DFT results

Within SevenNet-0 (machine-learned potential), Lu2B2O4SeS [Cm] is found to have a B_0 of 54 GPa.
Within PBEsol, CuAgSn8 [C222] is found to have a B_0 of 60 GPa.
intermetallic BaLaCu2Bi2 [P-3m1] was studied in SevenNet-0 (machine-learned potential), where its B_0 equals 45 GPa.
Within PBEsol, intermetallic CaAl2Cu4 [I4/mmm] is found to have a B_0 of 103 GPa.
intermetallic Ca2AgGa [Fm-3m] was studied in SevenNet-0 (machine-learned potential), where its B_0 equals 39 GPa.
Ba2GeI6 [R-3m] was studied in optB88-vdW, where its B_0 equals 18 GPa.
CuIn3P2Se2 [P-4m2] was studied in PBEsol, where its B_0 equals 65 GPa.
Cd4Zn2Se3STe2 [C2] was studied in Stillinger-Weber (force field), where its B_0 equals 55 GPa.
Within PBEsol, Li3Ba2SrP3 [R32] is found to have a B_0 of 42 GPa.
Within PET-OMat-S (machine-learned potential), intermetallic RuIrNiAl3 [P3m1] is found to have a B_0 of 193 GPa.
Within PBEsol, Cu2MgSnS2Se2 [C2] is found to have a B_0 of 67 GPa.
CsLiAgCl2I [P21] was studied in PET-MAD-S 1.6 (machine-learned potential), where its B_0 equals 10 GPa.
intermetallic SrSc3Zn2 [P4/mmm] was studied in PBEsol, where its B_0 equals 48 GPa.
Within MACE-MPA-0 (machine-learned potential), intermetallic TiAlCu2 [P4/nmm] is found to have a B_0 of 132 GPa.
SrPb3Ga4O10 (strontium lead gallium oxide) [P1] was studied in SevenNet-0 (machine-learned potential), where its B_0 equals 89 GPa.
intermetallic TaHfW3 [I4mm] was studied in PBEsol, where its B_0 equals 232 GPa.
Within PBEsol, Pb3CdSe4 (lead cadmium selenide) [C2/m] is found to have a B_0 of 56 GPa.
Within PBEsol, intermetallic YNi4Ga [Cmmm] is found to have a B_0 of 158 GPa.
Within PBEsol, Nb2W3Al [R-3m] is found to have a B_0 of 231 GPa.
BaSrNBr [R3m] was studied in PBEsol, where its B_0 equals 46 GPa.
Within HSE06, intermetallic Zr3In [P63/mmc] is found to have a B_0 of 102 GPa.
intermetallic Sc3Pd2Au [P4/mmm] was studied in MACE-MPA-0 (machine-learned potential), where its B_0 equals 92 GPa.
Y4NbV3Si4 (yttrium niobium vanadium silicide) [I-42m] was studied in SevenNet-l3i5 (machine-learned potential), where its B_0 equals 84 GPa.
CsIF6 (cesium hexafluoroiodate(V)) [R-3] was studied in PET-MAD-S 1.6 (machine-learned potential), where its B_0 equals 14 GPa.